DFT results

- defect-free O site near the all-amorphous interface of SiO2 on InGaZnO4, atomistic model 2, 4.4 Å into the amorphous InGaZnO4 from interface 2, total charge +1, reaction: O-H → H on another O, sought towards the channel's middle: r²SCAN (remark: one path at one site in one model; the end is hardly a minimum; only H's modes are counted, with one too many at the saddle; not checked against measurements) ΔE_ZPE‡ (forward, H) -0.114 eV, ZPE correction to the forward barrier (D) -0.081 eV, ΔZPE‡_rev (H) -0.096 eV, change in reverse barrier height due to zero-point energy, D case -0.068 eV, reaction ZPE change, products minus reactants, with ¹H -0.019 eV, ΔZPE of reaction for D -0.013 eV
- V_O near the a-Al2O3/a-InGa3Zn2O8 interface, 2.3 Å into the amorphous InGa3Zn2O8 from interface 2, total charge 0, reaction: the O vacancy + H2 → 2 H on its cations: r²SCAN (remark: one path at one site in one model; only H's modes are counted, with one too many at the saddle; not checked against measurements) ΔE_ZPE‡ (forward, H) -0.001 eV, ZPE correction to the forward barrier (D) -0.001 eV, ΔZPE‡_rev (H) 0.001 eV, change in reverse barrier height due to zero-point energy, D case 0.001 eV, reaction ZPE change, products minus reactants, with ¹H -0.002 eV, ΔZPE of reaction for D -0.002 eV
- a C dangling bond (backed by three Si) near the interface of SiO2 on the polar faces of 4H-SiC, 0.8 Å into the 4H-SiC from interface 2, the C face, (000-1), of 4H-SiC against SiO2, total charge 0, reaction: C-H + H′2 → C-H′ + HH′: r²SCAN (remark: one path at one site in one model; only H's modes are counted; the same calculation in HSE06 missed its lab check) ΔE_ZPE‡ (forward, H) -0.030 eV, ZPE correction to the forward barrier (D) -0.021 eV, ΔZPE‡_rev (H) -0.028 eV, change in reverse barrier height due to zero-point energy, D case -0.020 eV, reaction ZPE change, products minus reactants, with ¹H -0.003 eV, ΔZPE of reaction for D -0.002 eV
- O vacancy near the Al2O3/As-terminated In0.5Ga0.5As(001) interface, 1.0 Å into the amorphous Al2O3 from interface 1, the upper As-terminated (001) face of In0.5Ga0.5As against Al2O3, total charge 0, reaction: the O vacancy + H2 → 2 H on its cations: r²SCAN (remark: one path at one site in one model; the products have a lower arrangement; only H's modes are counted; not checked against measurements) ΔE_ZPE‡ (forward, H) -0.051 eV, ZPE correction to the forward barrier (D) -0.036 eV, ΔZPE‡_rev (H) -0.081 eV, change in reverse barrier height due to zero-point energy, D case -0.057 eV, reaction ZPE change, products minus reactants, with ¹H 0.030 eV, ΔZPE of reaction for D 0.021 eV
- near-interface dangling-bond defect on a Si atom bonded to three O atoms, in SiO2 on (001) silicon (model 2), 2.6 Å into the amorphous SiO2 from interface 1, total charge 0, reaction: Si-H + HF → Si-F + H2: r²SCAN (remark: one path at one site in one model; only H's modes are counted; not checked against measurements) ΔE_ZPE‡ (forward, H) -0.125 eV, ZPE correction to the forward barrier (D) -0.088 eV, ΔZPE‡_rev (H) 0.056 eV, change in reverse barrier height due to zero-point energy, D case 0.040 eV, reaction ZPE change, products minus reactants, with ¹H -0.181 eV, ΔZPE of reaction for D -0.128 eV
- Si_2O≡Si dangling bond near the interface in Si(001)/SiO2/HfO2, 0.6 Å into the Si from interface 1, the upper (001) face of Si against SiO2, total charge +1, reaction: Si-H + H in a bond of the channel → bare Si + H2: r²SCAN (remark: one path at one site in one model; the reactants have a lower arrangement; only H's modes are counted; the same calculation in HSE06 missed its lab check) ΔE_ZPE‡ (forward, H) -0.101 eV, ZPE correction to the forward barrier (D) -0.072 eV, ΔZPE‡_rev (H) -0.001 eV, change in reverse barrier height due to zero-point energy, D case -0.001 eV, reaction ZPE change, products minus reactants, with ¹H -0.100 eV, ΔZPE of reaction for D -0.071 eV
- V_O near the a-Al2O3/a-InGaZn4O7 interface, 6.4 Å into the amorphous InGaZn4O7 from interface 1, total charge +2, reaction: H in the O vacancy + H on a nearby anion → the vacancy + H2: r²SCAN (remark: one path at one site in one model; a doubtful saddle; no saddle lies above both ends; the products have a lower arrangement; only H's modes are counted; not checked against measurements) ΔE_ZPE‡ (forward, H) -0.095 eV, ZPE correction to the forward barrier (D) -0.067 eV, ΔZPE‡_rev (H) 0.000 eV, change in reverse barrier height due to zero-point energy, D case 0.000 eV, reaction ZPE change, products minus reactants, with ¹H -0.095 eV, ΔZPE of reaction for D -0.067 eV